First-principles data

Calculations on Mg8S3O5 (C2, no. 5) with r2SCAN meta-GGA (remark: doubtful: it includes the strain energy of another functional's geometry) yield an excess enthalpy over a mechanical mixture of P42/mnm MgO and P42/mnm MgS of 155.4 meV per atom.